When YV₆Sn₆ [P6/mmm, hexagonal] is calculated with DFT (PBEsol), the mean atomic volume is 18 Å^3/atom.

We ran HSE06@PBE on the (1 1 0) B1 lead telluride surface (film thickness 9.1 Å) and found that its electron affinity is 3.7 eV. Experiment gives PbTe (cubic, Fm-3m) an electron affinity of 4.6 eV (298 K).

We ran MS2 on Ge₂N₂O [Cmc2₁, orthorhombic] and found that its calculated electronic band gap is 2.8 eV.

When the (010) surface of Sn2PbSi [P21/m] (4.4 Å film) is calculated with r2SCAN meta-GGA, the specific surface energy is 0.5 J/m².